ferroelectric orthorhombic HfO2, Si at the Hf position complexed with a vacant O site, charge -1, spin 1/2, on the O site with 3 Hf at a mean 2.10 Å, about C1 symmetry, nucleus: O with 3 Hf at 2.08 to 2.12 Å, 2.73 Å from the atom with the most spin by HSE06 (remark: the electron may be partly the host's own) → principal ¹⁷O hyperfine value (smallest in size) -25.6 MHz, principal ¹⁷O hyperfine value (middle in size) -25.7 MHz, principal ¹⁷O hyperfine value (largest in size) -36.2 MHz, core-polarization part of the isotropic ¹⁷O hyperfine coupling 2.31 MHz